First-principles data

When ThCrBa2Te7 (space group Pnma) is calculated with r2SCAN+rVV10, the Fermi-level density of states is 0.094 per eV per atom.